DFT results

According to HSE06 on r2SCAN+rVV10 geometries, a free-standing (100) film of 6 cation layers cut from antipolar orthorhombic (Pbca) HfO2 (indexed on a 10.0 × 5.2 × 5.0 Å cell, with 4 H2O taken up on each face per 26 Å² cell) (remark: the same calculation in r2SCAN+rVV10 missed its lab check) has a γ_surf (mean of both faces, relative to the crystal and free H2O at 0 K) of -0.6 J/m2 and a reaction energy per H₂O taken up by the bare film (negative if exothermic) of -1.064 eV.